Crystal, System, Functional, Remark, Stable charge state at the VBM of amorphous HfO₂ [e], q at E_F = E_CBM of amorphous HfO₂ [e]
V_O + 2 H near the a-HfO₂/a-SiO₂ interface, 1.5 angstroms inside the SiO₂ (amorphous) from interface 1, r2SCAN, one site in one model; shallow levels aren't counted; the passivant doesn't stay bonded at the defect; includes a wider rearrangement of the stack; its depth differs with its charge, 4, 0.00